CaCuSiO4·H2O (P2_1/c, #14) was studied in r2SCAN+U, where its largest spin moment within a sphere equals 0.70 μB and its best other order less best altermagnet equals -1.2 meV per magnetic atom.

Within DFT-r2SCAN, Ga2VHf2 (P4/mbm, #127) is found to have a largest spin moment within a sphere of 2.17 μB and a best other order less best altermagnet of -123 meV per magnetic atom.

MnNi2P (Pnma) was studied in DFT-r2SCAN, where its largest spin moment within a sphere equals 3.72 μB and its best other order less best altermagnet equals -89 meV per magnetic atom.

Ir2MnTi (P4/mmm, #123) was studied in DFT-r2SCAN, where its largest spin moment within a sphere equals 3.68 μB.

Within DFT-r2SCAN, Fe2MnMgC (P4/mmm, #123) is found to have a largest spin moment within a sphere of 3.02 μB.

NpCs2S2Cl2 (I4/mmm, #139) was studied in r2SCAN+rVV10, where its largest spin moment within a sphere equals 2.90 μB.

Within DFT-r2SCAN, Cr2GaBiS6 (P2_1/m, #11) is found to have a largest spin moment within a sphere of 2.78 μB.

TaCrBa2S6 (R-3m, #166) was studied in DFT-r2SCAN, where its largest spin moment within a sphere equals 2.62 μB.